[r²SCAN] Na₃Ca₃InP₄ in P6₃mc, (101̄0) slab, Ca termination above 2 Na: tensile surface stress averaged over directions = -0.2 N/m
[r²SCAN] Ti4InN in Cmcm, (010) surface, ending in half a plane of Ti over TiInN: tensile surface stress averaged over directions = 1.0 N/m